First-principles data

Crystal  Method  Remark  Energy change of the surface reaction, each species adsorbed on its own [eV]
CH3OH(ads) → CH2OH(ads) + H(ads) on CoAl(110) with mixed Al/Co termination  r²SCAN+rVV10//rev-vdW-DF2  not checked against measurements; the slab's lower magnetic state isn't used  -0.69
reaction SiH4* + F* → SiH3* + HF* on Ru/Si-terminated CsCl-type RuSi(110)  optB88-vdW//rev-vdW-DF2  not checked against measurements  0.97